Within DFT (r2SCAN), the (10-10) surface of hexagonal ordered Ba$_{0.5}$Sr$_{0.5}$As [P-62m] (remark: on (10−10), N next to Ba and Sr, H to As and Ba) is found to have a barrier to splitting adsorbed NH3 in r2SCAN of 0.57 eV and a transition-state energy for splitting NH3 in r2SCAN of -0.27 eV.
Within DFT (r2SCAN), the (10-14) surface of HfTiC2 [R-3m] (remark: on (10−14), N next to Hf, H to C and Hf) is found to have a barrier to splitting adsorbed NH3 in r2SCAN of 0.88 eV and a transition-state energy for splitting NH3 in r2SCAN of -0.03 eV.
The (101) surface of orthorhombic NiSnY [Pnma] was studied in DFT (r2SCAN) (remark: on (101), N next to Y, H to Ni and Y), where its barrier to splitting adsorbed NH3 in r2SCAN equals 0.61 eV, its transition-state energy for splitting NH3 in r2SCAN equals -0.48 eV and its energy of NH3's fragments side by side in r2SCAN equals -1.60 eV.
A (001) slab of orthorhombic Dy-Co-In compound DyCo2In [No. 51] was studied in DFT (r2SCAN) (remark: on (001), nearest to Dy and In), where its barrier to splitting adsorbed NH3 in r2SCAN equals 1.28 eV, its barrier to splitting gaseous NH3 in r2SCAN equals 0.32 eV and its transition-state energy for splitting NH3 in r2SCAN equals 0.32 eV.
The (112) surface of orthorhombic AsLaMn$_{2}$N [Cmcm] was studied in DFT (r2SCAN) (remark: on (112), nearest to La and Mn), where its barrier to splitting adsorbed NH3 in r2SCAN equals 0.74 eV and its transition-state energy for splitting NH3 in r2SCAN equals -0.08 eV.
The (010) surface of orthorhombic As$_{3}$Sc$_{4}$Se [Cmmm] was studied in DFT (r2SCAN) (remark: on the ScAs side of (010), N next to Sc, H to As and Sc), where its barrier to splitting adsorbed NH3 in r2SCAN equals 1.69 eV, its barrier to splitting gaseous NH3 in r2SCAN equals 0.64 eV and its transition-state energy for splitting NH3 in r2SCAN equals 0.64 eV.
Within DFT (r2SCAN), the (01-18) surface of rhombohedral C$_{2}$LaN$_{2}$Zr$_{3}$ [R-3m] (remark: on (01−18), nearest to N) is found to have a barrier to splitting adsorbed NH3 in r2SCAN of 0.34 eV and a transition-state energy for splitting NH3 in r2SCAN of -0.39 eV.
Within DFT (r2SCAN), the (101) surface of TaCu6Ga6 [Immm] (remark: on the TaCu2Ga2 side of (101), N next to Ta, H to Cu and Ta) is found to have a barrier to splitting adsorbed NH3 in r2SCAN of 0.99 eV, a transition-state energy for splitting NH3 in r2SCAN of -0.27 eV and an energy of NH3's fragments side by side in r2SCAN of -1.43 eV.
Within DFT (r2SCAN), the (100) surface of cubic GaTe$_{3}$Y$_{4}$ [I-43m] (remark: on (100), N next to Y, H to Ga and Y) is found to have a barrier to splitting adsorbed NH3 in r2SCAN of 1.05 eV, a transition-state energy for splitting NH3 in r2SCAN of -0.05 eV and an energy of NH3's fragments side by side in r2SCAN of -0.94 eV.
Within DFT (r2SCAN), the (10-110) surface of rhombohedral NNd$_{5}$Se$_{4}$ [R-3m] (remark: on (1 0 −1 10), N next to Nd, H to N and Nd) is found to have a barrier to splitting adsorbed NH3 in r2SCAN of 0.30 eV and a transition-state energy for splitting NH3 in r2SCAN of -0.53 eV.
The (10-10) surface of Ba3SrGe2 [P-62m] was studied in DFT (r2SCAN) (remark: on (10−10), N next to Ba and Sr, H to Ba and Ge), where its barrier to splitting adsorbed NH3 in r2SCAN equals 0.44 eV, its energy of NH3's fragments side by side in r2SCAN equals -1.57 eV and its transition-state energy for splitting NH3 in r2SCAN equals -0.17 eV.
The (10-10) surface of hexagonal scandium bismuthide [P6$_{3}$/mmc] was studied in DFT (r2SCAN) (remark: on (10−10), N next to Sc, H to Bi and Sc), where its barrier to splitting adsorbed NH3 in r2SCAN equals 1.07 eV and its transition-state energy for splitting NH3 in r2SCAN equals -0.15 eV.
The (10-1) surface of monoclinic C$_{4}$UZr$_{3}$ [P2/c] was studied in DFT (r2SCAN) (remark: on (10−1), N next to U, H to C and U), where its barrier to splitting adsorbed NH3 in r2SCAN equals 0.72 eV and its transition-state energy for splitting NH3 in r2SCAN equals -0.06 eV.